| compound | symmetry | expt. | theory | theoretical band-gap energy [eV] |
|---|---|---|---|---|
| LaCuF<sub>4</sub> | P4/mmm | - | WC | 0.74 |
| Y<sub>3</sub>Lu<sub>3</sub>Ta<sub>2</sub>O<sub>14</sub> | C2 | - | GGA-PBEsol | 3.37 |
| CaS | P63/mmc | CaS (Fm-3m): band gap 4.4 eV (indirect) | SCAN | 3.19 |
| CoS<sub>2</sub>O<sub>7</sub> | P-1 | - | r²SCAN | 1.61 |